Calculated properties

formula; space group; case; method; remark; result
h-BN; P63/mmc; N on B's site, net spin 0 μB at charge 0 and 1 μB at charge -1; DD-r²SCAN; "a lower electronic state was found; the same atoms are lower as another defect; one vibration describes it poorly; from an extrapolated curve; such barriers missed their lab check, and real ones can be far lower"; "classical capture barrier from the configuration-coordinate curves (electron capture at charge 0) 0.36 eV; Marcus capture barrier (electron capture at charge 0) 0.24 eV"
monoclinic ZrO2; P2_1/c, no. 14; (Si_Zr + Ti_Zr) complex, charge -1, spin 1/2, about C1 symmetry, nucleus: Zr with 7 O at 2.06 to 2.29 Å, 3.34 Å from the atom with the most spin; PBEsol on HSE06 geometries; not checked against measurements; quadrupole coupling eQVzz/h of ⁹¹Zr -21.6 MHz
pristine copper (111) substrate; -; "C atom (bonded to O and 2 C; one of 2 alike) of intact adsorbed 2,2,6,6-tetramethyl-3,5-heptanedione (enol), adsorbed at a surface density of 0.67 × 10¹⁴ per cm²"; PBEsol ΔSCF on r²SCAN+rVV10 geometries; its lab check passed, but had no case like this; core-level C 1s binding energy (from the Fermi level, calibrated to one measured line) 285.83 eV
hydroxyl-terminated β-Ga2O3(010), 5.8 terminal OH and 5.8 bridging OH per nm²; -; reaction O-H* + Sn(OMe)4 → O-Sn(OMe)3* + MeOH (first ligand exchange), cell cross-section 1.37 nm² parallel to the surface; RPBE//r²SCAN+rVV10; "r2SCAN+rVV10 missed its lab check on barriers; a higher saddle may lie on the way; other bonds change too; the path ends above the lowest product, and the step's own rise may be far lower"; overall barrier (largest rise from any state to a later one, desorption included) 0.79 eV